DFT results

An O atom (bonded to 2 O, and to Zr of the surface) of intact adsorbed O3 on bare monoclinic ZrO2(-111) (coverage 0.75 per nm²) was studied in r²SCAN+rVV10, where its shortest O–O bond length equals 1.38 Å, its longest O–O bond length equals 1.45 Å, its O–Zr bond length to the surface equals 2.70 Å and its perpendicular height above the outermost heavy atom of the adsorbate-free substrate equals 0.7 Å.